First-principles data

According to r2SCAN+rVV10, wurtzite ZnO with S on 4.17% of the anion sites (stress-free, Zn48O46S2 cell) has a mean u parameter of 0.3794.